Simulation summary

- delafossite AgCoO2 in R-3m: r2SCAN+rVV10 net moment 0.00 μB per atom
- orthorhombic Fe$_3$Co$_8$Ga in #71: PBE net moment 1.76 μB per atom
- ZrBe2 in I41/amd: r²SCAN net moment 0.00 μB per atom
- BiAu3S3 in P-3m1: r2SCAN+D4 net moment 0.00 μB per atom
- rhombohedral Sr$_2$MnZrO$_6$ in #148: r²SCAN net moment 0.00 μB per atom
- tetragonal Cs$_2$BaGe$_4$ in #121: r²SCAN net moment 0.00 μB per atom
- orthorhombic InAlP$_2$ in #26: r²SCAN net moment 0.00 μB per atom
- cubic Ba$_2$ZnWO$_6$ in #225: PBEsol net moment 0.00 μB per atom
- orthorhombic HfNiP in #62: r²SCAN net moment 0.00 μB per atom
- hexagonal BaHg$_2$ in #191: r²SCAN net moment 0.00 μB per atom
- cubic Na$_3$Pt$_4$Ge$_4$ in #217: r²SCAN net moment 0.00 μB per atom
- monoclinic LaHfNbO$_6$ in #5: PBE net moment 0.00 μB per atom
- orthorhombic BaNi$_2$Si$_2$ in #63: r2SCAN+rVV10 net moment 0.00 μB per atom
- tetragonal Li$_2$CoNi$_3$Ge$_2$ in #115: r²SCAN net moment 0.00 μB per atom
- Ba3Ti3O6(BO3)2 in P-62m: PBE net moment 0.00 μB per atom
- orthorhombic Co$_4$O(PO$_4$)$_2$Cl in #31: r2SCAN+U net moment 0.00 μB per atom
- cubic RbLaTc$_2$O$_6$ in #225: r²SCAN net moment 0.00 μB per atom
- rhombohedral Y$_2$SiBr$_2$ in #166: r2SCAN+rVV10 net moment 0.00 μB per atom
- tetragonal Fe$_2$GaAl in #139: r²SCAN net moment 0.00 μB per atom
- rhombohedral Al(HF$_2$)F$_2$ in #146: r²SCAN net moment 0.00 μB per atom
- monoclinic NaLiSi$_3$O$_7$ in #9: r²SCAN net moment 0.00 μB per atom
- tetragonal TaVO$_5$ in #85: r²SCAN net moment 0.00 μB per atom
- rhombohedral LiMgTiOsO$_6$ in #146: r²SCAN net moment 0.00 μB per atom
- tetragonal CuMnF$_4$ in #140: r2SCAN+rVV10 net moment 0.67 μB per atom
- monoclinic Cs$_3$SrTlSn$_3$ in #9: r²SCAN net moment 0.00 μB per atom
- monoclinic Li$_2$ZnO$_2$ in #9: r²SCAN net moment 0.00 μB per atom
- MgRh2Bi in Fm-3m: r²SCAN net moment 0.22 μB per atom
- Rb6K2Pd3Sb8 in C2/m: r2SCAN+rVV10 net moment 0.00 μB per atom
- orthorhombic KCl$_9$ in #65: r²SCAN net moment 0.00 μB per atom
- monoclinic CsTl$_2$VO$_4$ in #11: r2SCAN+rVV10 net moment 0.00 μB per atom
- tetragonal BaCu$_2$Se$_2$ in #139: PBE net moment 0.00 μB per atom
- hexagonal RaPtO$_3$ in #186: vdW-DF3-opt2 net moment 0.00 μB per atom